Computed values

P1 Ta1 (No. 109), slip along [010] on the (001) plane, between atomic planes 1.90 Å apart / LDA on r2SCAN geometries (remark: not checked against measurements) / unstable SFE with out-of-plane relaxation only 2537 mJ/m²
Cd1 Se1 (No. 216), shear displacement of 1/2[1-10] across the (111) slip plane, in the glide set / PBEsol on r2SCAN geometries (remark: not checked against measurements) / unstable stacking fault energy γ_usf with in-plane relaxation also allowed 602 mJ/m²
S1 Zn1 (No. 216), shear displacement of 1/2[1-10] across the (111) slip plane, in the shuffle set, with 2×10²⁰ free holes per cm³ / PBEsol on r2SCAN geometries (remark: not checked against measurements) / unstable stacking fault energy γ_usf with in-plane relaxation also allowed 816 mJ/m²
Co1 Si2 (No. 225), slip along [100] on the (001) plane, between atomic planes 1.33 Å apart / LDA on r2SCAN geometries (remark: not checked against measurements) / unstable stacking fault energy γ_usf with in-plane relaxation also allowed 1987 mJ/m²